crystal & space group & case & functional & remark & result & experiment \\
\hline
ReVB2 & Amm2 & - & r2SCAN & - & crystallographic density D$_{x}$ 11.43 g/cm³; average nearest-neighbour interatomic distance 2.032 Å; unit-cell edge length a 3.004 Å; length of lattice vector b 3.056 Å; lattice parameter c 8.190 Å; mean V-site bond distance (CN = 6) 2.229 Å & - \\
orthorhombic Ca$_{3}$Ag$_{2}$Cu & Cmmm & - & r2SCAN & - & crystallographic density D$_{x}$ 4.600 g/cm³; average nearest-neighbour interatomic distance 3.114 Å; unit-cell edge length a 5.158 Å; length of lattice vector b 15.43 Å; lattice parameter c 3.623 Å; mean Cu-site bond distance (CN = 8) 3.113 Å & - \\
tetragonal Mn$_{3}$Fe$_{2}$ & P4/mmm & - & PBEsol & - & crystallographic density D$_{x}$ 8.607 g/cm³; average nearest-neighbour interatomic distance 2.398 Å; unit-cell edge length a 2.776 Å; lattice parameter c 13.85 Å; mean first-shell distance ⟨R⟩ for the Fe site 2.544 Å & - \\
triclinic Na$_{2}$PtIBr$_{5}$ & P1 & - & r²SCAN+D3(BJ) & - & crystallographic density D$_{x}$ 4.901 g/cm³; average nearest-neighbour interatomic distance 2.606 Å; unit-cell edge length a 7.084 Å; length of lattice vector b 7.122 Å; lattice parameter c 7.185 Å; mean I NN distance 2.651 Å & - \\
tetragonal ZnGa$_{2}$SiP$_{4}$ & I$\bar{4}$2m & - & HSE06 & - & crystallographic density D$_{x}$ 3.751 g/cm³; average nearest-neighbour interatomic distance 2.300 Å; unit-cell edge length a 5.435 Å; lattice parameter c 10.69 Å; avg. distance from P to its 4 NNs 2.342 Å & - \\
monoclinic KAg$_{2}$PO$_{3}$S & Cm & - & r2SCAN & - & crystallographic density D$_{x}$ 4.646 g/cm³; average nearest-neighbour interatomic distance 1.958 Å; unit-cell edge length a 6.820 Å; length of lattice vector b 7.560 Å; lattice parameter c 5.980 Å; conventional-cell β 122.0 degrees & - \\
tetragonal ordered PtTa$_{0.75}$Nb$_{0.25}$ & I4/mmm & - & r2SCAN & - & crystallographic density D$_{x}$ 18.22 g/cm³; average nearest-neighbour interatomic distance 2.804 Å; unit-cell edge length a 5.608 Å; lattice parameter c 8.206 Å; mean Ta-site bond distance (CN = 12) 2.837 Å & - \\
hexagonal InGaSe$_{3}$ & P6$_{3}$/mmc & - & r2SCAN & - & crystallographic density D$_{x}$ 5.625 g/cm³; average nearest-neighbour interatomic distance 2.596 Å; unit-cell edge length a 4.185 Å; lattice parameter c 16.40 Å; mean first-shell distance ⟨R⟩ for the Se site 2.676 Å & - \\
ZrSeS & P2/m & - & r²SCAN+D3(BJ) & - & crystallographic density D$_{x}$ 4.625 g/cm³; average nearest-neighbour interatomic distance 2.605 Å; unit-cell edge length a 6.045 Å; length of lattice vector b 3.726 Å; lattice parameter c 6.449 Å; conventional-cell β 91.11 degrees & - \\
tetragonal Na$_{2}$CdSnSe$_{4}$ & I$\bar{4}$ & - & r2SCAN & - & crystallographic density D$_{x}$ 4.028 g/cm³; average nearest-neighbour interatomic distance 2.641 Å; unit-cell edge length a 6.751 Å; lattice parameter c 10.73 Å; mean Se-site bond distance (CN = 4) 2.746 Å & - \\
tetragonal Cu$_{2}$Al & I4/mmm & - & r2SCAN & - & crystallographic density D$_{x}$ 6.929 g/cm³; average nearest-neighbour interatomic distance 2.522 Å; unit-cell edge length a 3.016 Å; lattice parameter c 8.117 Å; mean Cu-site bond distance (CN = 14) 2.691 Å & - \\
Pb4CdSe2Te3 & R3m & - & PBEsol & - & crystallographic density D$_{x}$ 8.203 g/cm³; average nearest-neighbour interatomic distance 3.070 Å; unit-cell edge length a 4.401 Å; lattice parameter c 53.65 Å; mean Cd-site bond distance (CN = 6) 3.016 Å & - \\
rhombohedral Ta$_{2}$V$_{3}$Mo & R$\bar{3}$m & - & r2SCAN & - & crystallographic density D$_{x}$ 10.96 g/cm³; average nearest-neighbour interatomic distance 2.675 Å; unit-cell edge length a 5.097 Å; lattice parameter c 12.34 Å; mean Mo-site bond distance (CN = 6) 2.528 Å & - \\
monoclinic ordered In$_{0.25}$Ga$_{0.75}$Sb$_{0.25}$As$_{0.75}$ & Pm & - & r2SCAN & - & crystallographic density D$_{x}$ 5.421 g/cm³; average nearest-neighbour interatomic distance 2.520 Å; unit-cell edge length a 6.858 Å; length of lattice vector b 4.140 Å; lattice parameter c 7.233 Å; conventional-cell β 90.21 degrees & - \\
MnCo3Ni & Cm & - & PBEsol & doubtful & crystallographic density D$_{x}$ 9.322 g/cm³; average nearest-neighbour interatomic distance 2.432 Å; unit-cell edge length a 7.738 Å; length of lattice vector b 3.443 Å; lattice parameter c 5.469 Å; conventional-cell β 134.8 degrees & - \\
orthorhombic CuScSe$_{2}$ & Pmm2 & under 0.5 GPa pressure & rVV10 & - & crystallographic density D$_{x}$ 4.643 g/cm³; average nearest-neighbour interatomic distance 2.577 Å; mean Sc-site bond distance (CN = 8) 2.799 Å & CuScSe2 (trigonal, P-3) at ambient pressure: density 5.39 g/cm³ (X-ray) \\
hexagonal Li$_{2}$AuAs & P6$_{3}$/mmc & - & r2SCAN & - & crystallographic density D$_{x}$ 7.043 g/cm³; average nearest-neighbour interatomic distance 2.598 Å; unit-cell edge length a 4.425 Å; lattice parameter c 7.946 Å; mean Au-site bond distance (CN = 3) 2.555 Å & - \\
orthorhombic ScPdGa & Cmcm & - & r2SCAN & - & crystallographic density D$_{x}$ 7.100 g/cm³; average nearest-neighbour interatomic distance 2.679 Å; unit-cell edge length a 4.310 Å; length of lattice vector b 9.105 Å; lattice parameter c 5.272 Å; mean Ga-site bond distance (CN = 12) 2.875 Å & - \\
cubic zinc dioxide (ZnO$_{2}$) & Pa$\bar{3}$ & -0.5% equibiaxial strain in (110) & r2SCAN & - & crystallographic density D$_{x}$ 5.622 g/cm³; average nearest-neighbour interatomic distance 1.683 Å; minimum distance from O to its nearest neighbors 1.480 Å; longest O–X distance (X = first-shell neighbor) 1.480 Å; lattice strain perpendicular to the (110) planes 0.451 % & unstrained ZnO2 (Pa-3): density 5.5 g/cm³ (298 K) \\
orthorhombic CsLi$_{2}$Bi & Pmmn & - & r2SCAN & - & crystallographic density D$_{x}$ 4.372 g/cm³; average nearest-neighbour interatomic distance 3.076 Å; unit-cell edge length a 4.917 Å; length of lattice vector b 7.658 Å; lattice parameter c 7.177 Å; avg. distance from Bi to its 6 NNs 2.878 Å & - \\
Ga2Al3As5 & I-4m2 & - & r2SCAN & - & crystallographic density D$_{x}$ 4.327 g/cm³; average nearest-neighbour interatomic distance 2.456 Å; unit-cell edge length a 4.014 Å; lattice parameter c 28.34 Å; mean As-site bond distance (CN = 4) 2.457 Å & - \\
trigonal tribarium diantimonide (Ba$_{3}$Sb$_{2}$) & P$\bar{3}$m1 & - & r2SCAN & - & crystallographic density D$_{x}$ 4.848 g/cm³; average nearest-neighbour interatomic distance 3.537 Å; unit-cell edge length a 5.914 Å; lattice parameter c 7.412 Å; mean Sb-site bond distance (CN = 8) 3.643 Å & - \\
Rb4Al3GaSi2Ge2 & Imm2 & - & r2SCAN & - & crystallographic density D$_{x}$ 3.153 g/cm³; average nearest-neighbour interatomic distance 2.901 Å; unit-cell edge length a 4.260 Å; length of lattice vector b 23.27 Å; lattice parameter c 7.373 Å; avg. distance from Ga to its 3 NNs 2.455 Å & - \\
rhombohedral ordered In$_{0.5}$Al$_{0.5}$P$_{0.5}$Sb$_{0.5}$ & R3m & - & r2SCAN & - & crystallographic density D$_{x}$ 4.476 g/cm³; average nearest-neighbour interatomic distance 2.564 Å; unit-cell edge length a 4.230 Å; lattice parameter c 21.16 Å; mean In-site bond distance (CN = 4) 2.682 Å & - \\